First-principles data

## MgInIBrCl in Pmmm, no. 47
GGA-PBEsol results
remark: doubtful: the cell and its end members may not have kept one structure
mixing enthalpy with respect to P4/mmm MgInBr2Cl and P4/mmm MgInI2Cl: 2.836 meV/atom